HSE06 on r²SCAN geometries run on a-InGaZnO4 cooled at a rate of 270 × 10¹² K/s, O atom (of a hydroxyl; neighbours Ga at 1.94 Å (which has 5 O), Zn at 2.05 Å (5 O); H at 0.967 Å; 0.97 Å from the defect) at interstitial H (charge -1; as a hydroxyl; nearest metals Zn at 2.4 Å, Ga at 2.4 Å, Ga at 2.8 Å, Ga at 3.4 Å and Ga at 3.6 Å) (remark: such values missed their lab check; a learned potential made the glass; metals trap two of the electrons, and in HSE06 such forms are almost never as stable as charge +1; includes a lasting rearrangement of the glass) finished: quadrupole coupling C_Q of ¹⁷O = -6.40 MHz, field-gradient asymmetry η = 0.80